Computed values

compound & space group & system & method & remark & result \\
\hline
β-Si$_{3}$N$_{4}$ & - & C-on-N substitution (C$_{\mathrm{N}}$), q = +1, N site (3 × Si, 1.73 Å) & r²SCAN & - & Bader partial charge q on one nitrogen atom lying 3.4 Å from the defect center -2.31 e; mean QTAIM charge q(N) of 3 atoms 4.4 Å from the centre of the defect -2.31 e \\
bare TiN (100) substrate & - & N atom (bonded to 2 C, and to Ti of the surface) of intact adsorbed imidazole, adsorbate coverage of 0.86 per nm² & r2SCAN on r2SCAN+rVV10 geometries & the hole is probably overscreened in this small cell & final-state Bader charge of N, including the core-hole charge -1.24 e; screening electrons gained by the adsorbate with the core hole (Bader count, which overstates charge transfer) 0.90 \\
wurtzite AlN & P63mc & C on N's site next to a vacancy of N, charge +2 & r²SCAN & - & Bader partial charge q on one nitrogen atom lying 3.9 Å from the defect center -2.39 e; Bader partial charge q on one aluminum atom lying 3.9 Å from the defect center 2.37 e; mean QTAIM charge q(N) of 2 atoms 4.1 Å from the centre of the defect -2.39 e; Bader partial charge q on one aluminum atom lying 4.4 Å from the defect center 2.40 e; Bader partial charge q on one nitrogen atom lying 4.4 Å from the defect center -2.40 e; Bader partial charge q on one nitrogen atom lying 6.1 Å from the defect center -2.43 e \\
clean (111) surface of copper & - & N atom (bonded to 3 H, and to Cu of the surface) of intact adsorbed NH3, adsorbate coverage of 1.14 per nm² & r2SCAN on r2SCAN+rVV10 geometries & - & Bader effective charge of nitrogen in the ground state -1.21 e; final-state Bader charge of N, including the core-hole charge -1.40 e; screening electrons gained by the adsorbate with the core hole (Bader count, which overstates charge transfer) 0.49 \\
wurtzite GaN & P63mc & Al on Ga's site next to interstitial N, charge -1 & r²SCAN & - & Bader partial charge q on one nitrogen atom lying 0.9 Å from the defect center -1.28 e; Bader partial charge q on one nitrogen atom lying 1.5 Å from the defect center -1.24 e; Bader partial charge q on one nitrogen atom lying 2.1 Å from the defect center -1.78 e; Bader partial charge q on one nitrogen atom lying 2.3 Å from the defect center -1.79 e; Bader partial charge q on one gallium atom lying 2.4 Å from the defect center 1.66 e; Bader partial charge q on one gallium atom lying 2.6 Å from the defect center 1.59 e \\
bare monoclinic HfO2(-111) & - & N atom (bonded to 2 H and N, and to Hf of the surface; donating an H bond to O) of intact adsorbed N2H4, coverage 0.76 per nm² & r2SCAN on r2SCAN+rVV10 geometries & - & Bader effective charge of nitrogen in the ground state -0.88 e; final-state Bader charge of N, including the core-hole charge -0.97 e; screening electrons gained by the adsorbate with the core hole (Bader count, which overstates charge transfer) 0.24 \\
low-cristobalite SiO$_{2}$ (101) facet terminated by single silanols at 4.9/nm² & - & N atom (in C9H16HfN2; bonded to 2 C and Hf) of the adsorbed product of the step O-Hf(C5H5)(NMe2)2* + H → O-Hf(C5H5)(NMe2)(NMeCH2)* + H2 (earlier: HfCp(NMe2)3 binds at O-H and loses NMe2 as HNMe2), adsorbate coverage of 0.61 per nm² & r2SCAN on r2SCAN+rVV10 geometries & the product may have lower forms & Bader effective charge of nitrogen in the ground state -1.35 e; final-state Bader charge of N, including the core-hole charge -1.24 e; screening electrons gained by the adsorbate with the core hole (Bader count, which overstates charge transfer) 0.11 \\
clean (110) surface of tungsten & - & N atom (in C6H18HfN3; bonded to 2 C and Hf) of the adsorbed product of the step Hf(NMe2)4 → Hf(NMe2)3* + NMe2*, adsorbate coverage of 0.88 per nm² & r2SCAN on r2SCAN+rVV10 geometries & the product may have lower forms & Bader effective charge of nitrogen in the ground state -1.30 e \\
hydroxylated β-Ga$_{2}$O$_{3}$(010) surface with 5.8 terminal and 5.8 bridging OH groups per nm² & - & N atom (in C6H18HfN3; bonded to 2 C and Hf; one of 2 alike) of the adsorbed product of the step O-H* + Hf(NMe2)4 → O-Hf(NMe2)3* + HNMe2, adsorbate coverage of 0.73 per nm² & r2SCAN on r2SCAN+rVV10 geometries & the product may have lower forms & Bader effective charge of nitrogen in the ground state -1.28 e; final-state Bader charge of N, including the core-hole charge -1.20 e; screening electrons gained by the adsorbate with the core hole (Bader count, which overstates charge transfer) 0.17; initial-state N 1s CLS range over like atoms (max − min) 0.24 eV \\
bare monoclinic ZrO2(-111) & - & N atom (in H6NSi2; bonded to 2 Si, and to Zr of the surface) of reacted trisilylamine (split into SiH3 (on O) and H6NSi2 (on Zr)), coverage 0.75 per nm² & r2SCAN on r2SCAN+rVV10 geometries & other products may be lower & Bader effective charge of nitrogen in the ground state -2.15 e; final-state Bader charge of N, including the core-hole charge -1.64 e; screening electrons gained by the adsorbate with the core hole (Bader count, which overstates charge transfer) 0.26 \\
unpassivated silicon (100) in the p(2×2) tilted-dimer structure & - & N atom (bonded to O and N, and to Si of the surface) of intact adsorbed N2O, adsorbate coverage of 0.85 per nm² & r2SCAN on r2SCAN+rVV10 geometries & at best metastable, as a reacted form is lower; less sure, as electrons probably drifted into a level that the hole pulls down & final-state Bader charge of N, including the core-hole charge -0.44 e; screening electrons gained by the adsorbate with the core hole (Bader count, which overstates charge transfer) 0.51 \\
amorphous HfO2 between TiN(001) electrodes with 5.2 more O per nm² & - & N atom (bonded to 5 Ti at 2.01 to 2.12 Å; 3.0 Å from the defect's centre; 2.2 Å into the electrode from the electrode's outer plane) at F on N's site (in the electrode's outer plane) in a stack & r²SCAN & one small model of the interface; the stack has a lower, rebuilt form; includes a wider rearrangement of the stack; atoms move off their sites & Bader atomic charge Q$_{B}$(N) in the electronic ground state -1.69 e \\
Al & Fm-3m & interstitial N, 108-site supercell & r²SCAN & - & QTAIM atomic charge q(N) -2.46 e; nearest N–Al separation 1.86 Å; number of atoms in the first coordination shell around N 4; relaxation volume 10.8 Å^3; isotropic elastic dipole P$_{iso}$ 6.3 eV \\
Pt & Fm$\bar{3}$m & interstitial nitrogen at an intrinsic stacking fault on the (111) plane & r²SCAN & - & QTAIM charge of N at the energetically most favorable site in the fault -0.73 e; nearest-neighbour distance of N at the lowest-energy site in the fault 1.927 Å; Bader charge on N in the bulk-like region far from the fault -0.73 e; N nearest-neighbour distance far from the fault plane 1.923 Å; relaxation volume Ω$_{rel}$ in the bulk-like region distant from the fault 10.9 Å^3 \\
O(2×1)/Mo(110) with threefold-hollow adsorption at θ_O = 0.5 & - & N atom (in C2H6N; bonded to 2 C, and to 2 Mo of the surface) of reacted ZrCp(NMe2)3 (split into C9H17N2Zr (on Mo and O) and C2H6N (on Mo)), adsorbate coverage of 0.89 per nm² & r2SCAN on r2SCAN+rVV10 geometries & other products may be lower & Bader effective charge of nitrogen in the ground state -1.18 e; final-state Bader charge of N, including the core-hole charge -1.18 e; screening electrons gained by the adsorbate with the core hole (Bader count, which overstates charge transfer) 0.62 \\
Ge & Fd$\bar{3}$m & N substituting for Ge at the (111) coherent twin boundary, in the q = +1 charge state & r2SCAN (VASP) & - & net atomic charge of N from Bader analysis, site nearest the fault plane -1.3 e; closest nitrogen–germanium contact at the position nearest the plane of the fault 2.128 Å; off-center displacement of N at the site closest to the fault plane 0.02 Å; Bader charge on N in the bulk-like region far from the fault -1.3 e; shortest nearest-neighbour distance d(N–Ge) at a site remote from the fault 2.132 Å; N off-site displacement (far from the fault plane) 0.00 Å \\
(0001)-oriented α-Al$_{2}$O$_{3}$ with its surface hydroxylated to 15.3 bridging OH per nm² & - & N atom (in a molecule with no bond to the surface; bonded to 2 H and C; accepting an H bond from O) of intact adsorbed aniline, adsorbate coverage of 0.73 per nm² & r2SCAN on r2SCAN+rVV10 geometries & - & Bader effective charge of nitrogen in the ground state -1.28 e; final-state Bader charge of N, including the core-hole charge -1.23 e; screening electrons gained by the adsorbate with the core hole (Bader count, which overstates charge transfer) 0.07 \\
MIM capacitor with TiN(001) electrodes, amorphous HfO$_{2}$ and amorphous SiO$_{2}$ dielectrics and 1.7 added O per nm² & - & N atom (bonded to 6 Ti at 2.11 to 2.16 Å; 4.2 Å into the electrode from the electrode's outer plane against the amorphous HfO2) in a stack & r²SCAN & one small model of the interface & Bader atomic charge Q$_{B}$(N) in the electronic ground state -1.84 e \\
O-precovered Ru(0001) (0.25 ML, hcp sites, 2×2) & - & N atom (bonded to 2 C and Hf; one of 2 alike) of intact adsorbed HfCp(NMe2)3, adsorbate coverage of 0.99 per nm² & r2SCAN on r2SCAN+rVV10 geometries & - & Bader effective charge of nitrogen in the ground state -1.25 e; initial-state N 1s CLS range over like atoms (max − min) 0.32 eV \\
pristine CoSi$_{2}$(111) terminated by a complete Si–Co–Si triple layer & - & N atom (bonded to 2 C and Ti) of intact adsorbed Ti(NMe2)4, adsorbate coverage of 0.91 per nm² & r2SCAN on r2SCAN+rVV10 geometries & - & Bader effective charge of nitrogen in the ground state -1.21 e \\
Si$_{2}$N$_{2}$O & Cmc2$_{1}$ & O–vacancy complex (O$_{\mathrm{N}}$–V$_{\mathrm{Si}}$), in the q = -3 charge state & r²SCAN & - & Bader partial charge q on one nitrogen atom lying 3.4 Å from the defect center -2.31 e; Bader partial charge q on one nitrogen atom lying 3.6 Å from the defect center -2.31 e; Bader partial charge q on one silicon atom lying 3.6 Å from the defect center 3.11 e; Bader partial charge q on one silicon atom lying 3.7 Å from the defect center 3.11 e; Bader partial charge q on one silicon atom lying 3.8 Å from the defect center 3.11 e; Bader partial charge q on one silicon atom lying 4.2 Å from the defect center 3.11 e \\
c-In$_{2}$O$_{3}$ & - & Al–N complex (Al$_{\mathrm{In}}$–N$_{\mathrm{O}}$), charge +1, on the In site with 6 O at 2.13 to 2.23 Å, atom: N with 1 O at 1.60 Å, 1 Al at 1.93 Å and 2 In at 2.30 Å, part of the defect & r²SCAN & - & ground-state partial charge on nitrogen from Bader analysis -1.06 e \\
0.25 ML O(fcc)/Ir(111)-(2×2) & - & N atom (bonded to 2 C and Hf, and to Ir of the surface; one of 2 alike) of intact adsorbed Hf(NMe2)4, adsorbate coverage of 0.98 per nm² & r2SCAN on r2SCAN+rVV10 geometries & - & Bader effective charge of nitrogen in the ground state -1.12 e; final-state Bader charge of N, including the core-hole charge -1.14 e; screening electrons gained by the adsorbate with the core hole (Bader count, which overstates charge transfer) 0.63 \\
NiSi & Pnma & interstitial N, most stable site, N next to 2 Si and 3 Ni & r²SCAN & - & QTAIM atomic charge q(N) -1.94 e; volume of the N atom's Bader basin 10.6 Å^3 \\